Simulation summary

PBEsol run on Sc5Rh6Ga (Immm), neutral vacancy on the Sc sublattice (V(Sc)) (site 3 of 3), 24-atom cell, μi = μi(pure element) finished: formation enthalpy = 3.60 eV
SevenNet-l3i5 (machine-learned potential) run on Ge7S3Se4 (Cm), neutral Se-on-S antisite defect (Se(S)) (site 1 of 3), 42-atom cell, μi = μi(pure element) (remark: doubtful: it relaxed to a cell whose proportions differ from the given one's by over 8%) finished: formation enthalpy = -0.03 eV
GAM run on Ga4Al3Sb7 (R3), neutral Ga vacancy (site 1 of 2), 28-atom cell, from the pure elements (remark: doubtful: it includes the strain energy of another functional's geometry) finished: formation enthalpy = 1.96 eV
r2SCAN+D3(BJ) run on Cs2IrF6 (Fm-3m), neutral vacancy on the Cs sublattice (V(Cs)), 36-atom cell, μi = μi(pure element) (remark: doubtful: it includes the strain energy of another functional's geometry) finished: formation enthalpy = 4.60 eV